Within transition-state theory on HSE06-D3(BJ)//r²SCAN+rVV10, the reaction [C6H13S]* + Hf(NMe2)4 → NMe2* + [C6H13S]Hf(NMe2)3 (Hf(NMe2)4 = tetrakis(dimethylamido)hafnium) at a full inhibitor layer of hexanethiol (bound by HexSH + OH* → C6H13S* + H2O; 4.2 per nm²), less one molecule per cell, on amorphous HfO₂ surface with an OH density of 6.7 nm⁻² (at a gas pressure of 10 Pa, in a 1.19 nm² simulation cell) (remark: not checked against measurements; from a constrained structure, not a true saddle; in the adsorbed product the ligand only bridges to the surface; one patch of a glass that a learned potential made; the constraint may raise the top; with estimated vibrations) is found to have a common logarithm of the rate coefficient for the reverse process (per second) at 250 °C of 9.6.